{"formula": "amorphous SiO2 film surface with an areal OH density of 4.1/nm²", "case": "(cyclopentadienyl)tris(dimethylamido)hafnium adsorbed on a full inhibitor layer of acetic acid (bound by AcOH + OH* → C2H3O2* + H2O; 3.4 per nm²), less one molecule per cell,, 1.45 nm² cell", "xc": "r2SCAN+rVV10", "remark": "one patch of a glass that a learned potential made; the slab has a lower form", "shortest distance from the molecule's H to an inhibitor's O [Å]": 2.42, "height of the precursor's Hf above the undisturbed layer's top heavy atom [Å]": 0.4, "net Bader charge of the adsorbed molecule [e]": 0.03}
{"formula": "pristine Ru(0001)", "case": "bis(ethylcyclopentadienyl)ruthenium adsorbed on a full inhibitor layer of acetylacetone (enol) (bound by Hacac → C5H7O2* + ½ H2; 2.5 per nm²), 1.57 nm² cell", "xc": "r2SCAN+rVV10", "shortest distance from the molecule's H to an inhibitor's O [Å]": 2.42, "height of the precursor's Ru above the undisturbed layer's top heavy atom [Å]": 0.5, "net Bader charge of the adsorbed molecule [e]": -0.01}